Computed values

Compound, Space group, Case, Method, Theoretical band gap [eV], observed
STi2, "P63/mmc, No. 194", at the lattice parameters of Ti2Se, HSE06, 0.00, "unstrained STi2 (Pnnm): band gap = 0 eV (metallic, no gap)"